First-principles data

Diffusion of Ta-site Au via Ta vacancies in rocksalt TaC (path: the lowest for long-range travel) was studied in DFT (PBEsol) (remark: a rival form or path lies close; not checked against measurements), where its pressure derivative of the migration barrier, dE_m/dP equals 3.9 Å3, its rate of change of the diffusion barrier with equibiaxial tensile strain in the (001) plane, lowest value over orientations equals -242 meV/%, its biaxial strain sensitivity of the activation energy for migration, (001) plane, tension positive, signed maximum over orientations equals -74 meV/%, its minimum strain derivative of the migration barrier over orientations, uniaxial stress along [100] (tensile strain positive) equals -117 meV/% and its maximum strain derivative of the migration barrier over orientations, uniaxial stress along [100] (tensile strain positive) equals 28 meV/%.
The band of the symmetric N-H stretch of hydrogen-bonded NH2 bonded to Si (one mode per cell) at the reacting site after the step N-H* + Hf(NMe2)4 → N-Hf(NMe2)3* + HNMe2 on amorphous Si3N4 with 4.3 NH2 and 4.3 NH per nm² (1.2 nm² cell) was studied in r²SCAN+rVV10 (remark: such values missed their lab check in r2SCAN+rVV10; one small patch, and a learned potential made the glass; the product may have lower forms; rough for a hydrogen-bonded group), where its anharmonic wavenumber ν̃_anh (Morse approximation) equals 3352 cm⁻¹.